Calculations on C2H6Cl5TaSe (Cmc21) with r2SCAN+D3(BJ) yield a m_h* (harmonic average over directions) of 4.197 m₀.
Calculations on Ga₅Al₃Se₇S (P3m1) (under 2 GPa) with r2SCAN+D3(BJ) yield a m_h* (harmonic average over directions) of 0.460 m₀.
With DFT-r2SCAN, we obtain for herzenbergite (SnS) (+1.6% (001) biaxial strain) a m_h* (harmonic average over directions) of 0.496 m₀, an E(ε) − E(0) of 1.412 meV/atom and a mean in-plane normal stress in the tension-positive convention of 0.559 GPa. In the lab, unstrained SnS (orthorhombic, Pnma) shows a hole mass of 0.95 m_e (density-of-states).
With DFT-PBEsol, we obtain for KMnBiCl₆ (P312) (remark: doubtful) a m_h* (harmonic average over directions) of 3.649 m₀.
Calculations on C2Cl6Se (P21/m) (at 3 GPa) with r2SCAN+D3(BJ) yield a m_h* (harmonic average over directions) of 1.322 m₀.
With DFT-PBEsol, we obtain for Ga₄AlAs₃Sb₂ (Imm2) (under 0.5 GPa) (remark: doubtful: the gap is so narrow that the bands may be inverted) a m_h* (harmonic average over directions) of 0.056 m₀.
With DFT-PBEsol, we obtain for TaNb2VO10 (Cm) (at 8 GPa) a m_h* (harmonic average over directions) of 1.780 m₀.
Calculations on Ca₂SiS₄ (P2₁/m) (constrained to the Sr₂SiS₄ lattice) with DFT-HSE06 (remark: doubtful) yield a m_h* (harmonic average over directions) of 0.930 m₀.
Calculations on SrIn2SnO6 (R-3) with MS1 (remark: doubtful) yield a m_h* (harmonic average over directions) of 2.380 m₀.
With SCAN+rVV10, we obtain for In2O2ClBr (Pmm2) (on the lattice of Tl2O2ClBr) (remark: doubtful) a m_h* (harmonic average over directions) of 2.169 m₀.
Calculations on Ga₄Al₃Sb₃As₄ (Imm2) with TM yield a m_h* (harmonic average over directions) of 0.143 m₀.
With r2SCAN+rVV10, we obtain for As₃Cl₁₄Br (I4/m) (remark: doubtful) a m_h* (harmonic average over directions) of 7.502 m₀.
Calculations on B₆As₅Sb (Cm) (-1% (001) biaxial strain) with DFT-PBEsol yield a m_h* (harmonic average over directions) of 0.234 m₀, an E(ε) − E(0) of 2.779 meV/atom and a mean in-plane normal stress in the tension-positive convention of -3.103 GPa.
Calculations on C₂H₄N₂S₂ (P2₁/c) (under 4 GPa) with HSE06+D3(BJ) (remark: doubtful) yield a m_h* (harmonic average over directions) of 2.329 m₀.
Calculations on Sr2TeI2 (R-3m) with SCAN+rVV10 yield a m_h* (harmonic average over directions) of 0.674 m₀.
Calculations on K₃SiBr₇ (P4/mbm) with DFT-PBEsol (remark: doubtful) yield a m_h* (harmonic average over directions) of 1.129 m₀.
With HISS, we obtain for C₂As₂F₁₂N₂Te₄ (P2₁/c) (remark: doubtful) a m_h* (harmonic average over directions) of 4.611 m₀.
Calculations on ordered Hf₀.₈Zr₀.₂S₂ (C2/m) (+4.5% shear deformation between [010] and [001]) with rev-vdW-DF2 yield a m_h* (harmonic average over directions) of 0.719 m₀, an E(ε) − E(0) of 7.265 meV/atom and a shearing stress (τ) of 2.344 GPa.
Calculations on Pb2OSe (P4/nmm) with DFT-r2SCAN yield a m_h* (harmonic average over directions) of 0.789 m₀.
Calculations on matlockite-type BaFI (P4/nmm) with DFT-PBEsol (remark: doubtful) yield a m_h* (harmonic average over directions) of 0.855 m₀.
With r2SCAN+rVV10, we obtain for C4H8N2O2Se (P-1) (remark: doubtful) a m_h* (harmonic average over directions) of 3.429 m₀.
Calculations on ZnHfO₃ (R3c) with DFT-r2SCAN yield a m_h* (harmonic average over directions) of 2.881 m₀.
Calculations on LaY4ScO9 (Cm) with DFT-r2SCAN (remark: doubtful) yield a m_h* (harmonic average over directions) of 3.947 m₀.
With mBEEF, we obtain for Al7PSb6 (I-4m2) a m_h* (harmonic average over directions) of 0.236 m₀.